Computed values

ZnAl<sub>5</sub>As<sub>6</sub> (space group P31m, No. 157) / r2SCAN / calculated density 3.94 g cm⁻³ / E<sub>hull</sub> (compound itself excluded from the hull) 58 meV/atom / cohesive energy per atom 3.55 eV/atom / density of states at the Fermi energy 0.28 per eV per atom
Y<sub>2</sub>InN(041) slab (space group Cmcm, No. 63) / r2SCAN / surface energy γ 1.19 J m-2
AlSi<sub>4</sub>As (space group Pmn2<sub>1</sub>, No. 31), temperature: 300 / r2SCAN / κ<sub>L</sub> along the highest-κ direction at 300 K (r2SCAN, BTE) 61.26 W/m-K / r2SCAN-BTE orientationally averaged lattice thermal conductivity at 300 K in the isotopically pure limit 43.31 W/m-K / Γ<sub>4ph</sub>/Γ<sub>total</sub> of heat-carrying phonons at 300 K (r2SCAN, BTE) 6.8 % / phonon mean free path at which the normalized cumulative κ<sub>L</sub> reaches 0.5 (BTE with r2SCAN, T = 300 K) 334.2 nm / r2SCAN phonon thermal conductivity in the a direction at 300 K from Boltzmann transport theory 61.26 W/m-K / r2SCAN lattice thermal conductivity κ<sub>L</sub> in the b direction at 300 K from the phonon Boltzmann equation 27.87 W/m-K
K<sub>2</sub>GeH<sub>2</sub>(01-2) slab (space group P-1, No. 2) / r2SCAN / electron work function 1.91 eV
Sn2OF5 (space group C2) / G0W0@r2SCAN / Fermi-level band narrowing in r2SCAN-based single-shot GW -2 % / width of the occupied bands in r²SCAN-based single-shot GW 2.22 eV / G_0W_0(r²SCAN) QP spectral weight Z at the Fermi energy 0.60
CuNbW2Te6 (space group #36) / HSE06 / theoretical band gap 0.68 eV
Sr<sub>2</sub>Mg<sub>2</sub>Cu<sub>3</sub>Zn<sub>12</sub>(01-12) slab (space group R-3m, No. 166) / r2SCAN / surface energy γ 0.98 J m-2
WMoC<sub>2</sub>(20-23) slab (space group P-6m2, No. 187) / r2SCAN / surface energy γ 3.75 J m-2
titanium digermanide (TiGe<sub>2</sub>) (space group P6<sub>2</sub>22, No. 180), (11-20) face / r2SCAN / electron work function 3.97 eV
TiW(001) slab (space group Cmmm, No. 65) / r2SCAN / surface energy γ 2.67 J m-2
LaB6 (space group Pm-3m) / r2SCAN, from the optical spectrum / free-carrier plasma energy 5.54 eV [observed: plasma energy 4.3 eV]
LaAsS<sub>3</sub> (space group P2<sub>1</sub>/m, No. 11) / r2SCANh / net magnetization 0.00 μB/atom